First-principles data

When Ba4Pt4In2SnPbGe8 [I4mm] is calculated with rev-vdW-DF2, the electronic density of states near the Fermi level (within about 0.4 eV) is 0.363 states/eV per atom.

We ran r2SCAN+rVV10 on MgAg4Al2 [R-3m] and found that its computed band gap Eg is 0.00 eV.

When La2Pt4CuSi3 [C222] is calculated with hybrid DFT (HSE06), the electronic density of states near the Fermi level (within about 0.4 eV) is 0.386 states/eV per atom.

We ran SG4 on the IrCu3(1 0 0) surface [P4/nmm] (film thickness 6.7 Å) and found that its electronic density of states near the Fermi level (within about 0.2 eV) is 0.790 states/eV per atom.